Ba-Ir-Sn compound BaIrSn₃ [I4mm, #107], (001) face, Ir-terminated, with 2 Sn beneath
functional: DFT-r2SCAN
E_vac − E_F: 4.9 eV

tantalum aluminum carbide Ta₃AlC₂ [P6₃/mmc, #194], (0001) face, Al-terminated, with Ta beneath and, on the other side, Ta-terminated, with C beneath
functional: DFT-r2SCAN
mean specific surface energy: 2.62 J m-2
mean surface stress (f_xx + f_yy)/2 (tension positive): 1.3 N/m

Y-Zn compound YZn₅ [P6/mmm, #191], (101̄0) face, terminated by half a plane of Zn, with 2 Zn beneath and, on the other side, terminated by half a plane of Zn, with YZn beneath
functional: DFT-r2SCAN
mean specific surface energy: 1.39 J m-2
mean surface stress (f_xx + f_yy)/2 (tension positive): 1.0 N/m

C₇H₆NNaO₃S₂ [P2₁2₁2₁, #19], (001) face, H-terminated, with CH beneath
functional: r²SCAN+rVV10
surface energy σ: 0.1 J m-2

ZnFeIrO6 [P-31c], (10-10) surface, ending in FeO2 (out of FeIrO4) over IrO2 (out of FeIrO4) and Zn2O4, from the bulk band edges
functional: DFT-r2SCAN
electron affinity χ: 6.0 eV

SnSe5 [C2/m]
functional: DFT-HSE06
calculated monolayer band gap: 1.23 eV

Bi₂(SeO₃)₂(SeO₄) [C2/c, #15], nitrogen-for-oxygen substitution (N_O), 8f (0.21, 0.4, 0.02), at equilibrium with the competing phases the host would decompose into
functional: r²SCAN with HSE06 band edges
defect formation energy at the valence band maximum (q = +3): -0.18 eV
defect formation energy at the valence band maximum (q = +2): 1.32 eV
defect formation energy at the valence band maximum (q = 0): 5.02 eV
defect formation energy at the valence band maximum (q = -1): 6.49 eV

D0a TaNi₃, (001) face, terminated by 2 Ni, with Ni beneath
functional: DFT-r2SCAN
isotropic part of the surface stress tensor (positive for tension): 2.5 N/m

Cr-Co compound Cr₃Co [Pm3̄n, #223], (110) face, Cr-terminated, with Co beneath
functional: DFT-r2SCAN
E_vac − E_F: 3.9 eV

silver scandium tin sulfide AgScSnS₄ [Imma, #74], (011) face, terminated by half a plane of Sn, with Ag beneath
functional: DFT-r2SCAN
isotropic part of the surface stress tensor (positive for tension): 0.2 N/m

V-Cr-Ir compound V₈Cr₂Ir [C2/m, #12], (010) face, V₈Cr₂Ir-terminated, with V₈Cr₂Ir beneath
functional: DFT-r2SCAN
Δz of surface V (positive away from the slab center): -0.04 angstrom
Δz of surface Cr (positive away from the slab center): -0.16 angstrom
Δz of surface Ir (positive away from the slab center): -0.12 angstrom

Y3Cu4Si4 [Immm], (001) surface, ending in Y over 2 Cu
functional: DFT-r2SCAN
E_vac − E_F: 2.6 eV